We ran DFT (r2SCAN) on Al3PtIrMo3 (P3) (P3 configuration, 50% heteroatomic pairs) and found that its computed energy gap is 0.0 eV. We ran r2SCAN+D3(BJ) on H4NI (P4/nmm) and found that its V/N is 13 Å³/atom. We ran DFT (PBEsol) on AgH2OCl (Pmma) (under biaxial strain of +1% in the (001) plane) and found that its V/N is 13 Å³/atom. When AlY3O6 (R3) (at 12 GPa) is calculated with DFT (r2SCAN), the V/N is 12 Å³/atom. We ran MS-PBEl on ZrNbPd12Sb2 (I4/mmm) (remark: doubtful: it includes the strain energy of another functional's geometry) and found that its formation enthalpy is -0.5 eV atom⁻¹. We ran DFT (PBEsol) on Pt7Ni (Fm-3m) (spins alternating (111) planes) and found that its V/N is 15 Å³/atom. When IrRbPO6 (P312) is calculated with DFT (r2SCAN), the V/N is 15 Å³/atom. When FeCrV2 (Fm-3m) (+1.5% [110]/[001] shear strain) is calculated with WC, the computed energy gap is 0.0 eV.